monolayer CuSbP2Se6 in the CuInP2S6 structure, second-lowest form kept from a search in a 1×2 cell, on the polar form's lattice, space group P1 | r²SCAN+rVV10 (remark: not checked against measurements; only roughly relaxed, and may have returned to the polar or another known form) | relative energy (polar phase taken as zero): -60 meV per 10-atom cell | size of the electrostatic potential jump across it: 0.01 V | height difference h between the uppermost and lowermost atomic planes: 4.29 Å
monolayer AgAlP2Se6 in the CuInP2S6 structure, without the polar distortion, lattice held at that of the polar form | r²SCAN (remark: not checked against measurements; it has no polar well) | relative energy (polar phase taken as zero): -0.01 meV per 10-atom cell
monolayer CuInP2Se6 in the CuInP2S6 structure, at +1% biaxial strain, in a form with the mobile ion in the middle plane, moved towards the other metal, on the polar form's lattice | r²SCAN+rVV10 (remark: not checked against measurements) | relative energy (polar phase taken as zero): 106.47 meV per 10-atom cell
monolayer CuLaP2Se6 in the CuInP2S6 structure, in a form with the mobile ion in the middle plane, moved towards the phosphorus, on the polar form's lattice | PBEsol (remark: not checked against measurements) | relative energy (polar phase taken as zero): 116.15 meV per 10-atom cell
monolayer CuAlP2Se6 in the CuInP2S6 structure, high-symmetry nonpolar form, relaxed lattice | r²SCAN (remark: not checked against measurements) | relative energy (polar phase taken as zero): 86.44 meV per 10-atom cell